Calculated properties

compound  symmetry  system  experiment  method  result
ordered Cd₀.₂₅Zn₀.₇₅S  No. 156  uniaxial strain ε = +0.8% along [0001]  -  PBE  cell parameter a 3.911 Å; lattice parameter c 13.07 Å; density 4.189 g/cc; average nearest-neighbour interatomic distance 2.385 Å; shortest Cd nearest-neighbour distance 2.506 Å; longest Cd–neighbour distance in the first coordination sphere 2.560 Å
famatinite-type Cu₃AsSe₄  -  external pressure of 6 GPa  Cu3AsSe4 (I-42m) at ambient pressure: density = 5.61 g/cm³; Cu3AsSe4 (tetragonal, sphalerite-like, I-42m) at ambient pressure: a = 5.57, c = 10.957 Å  LDA  cell parameter a 5.371 Å; lattice parameter c 10.61 Å; density 6.309 g/cc; average nearest-neighbour interatomic distance 2.301 Å; shortest As nearest-neighbour distance 2.399 Å; longest As–neighbour distance in the first coordination sphere 2.399 Å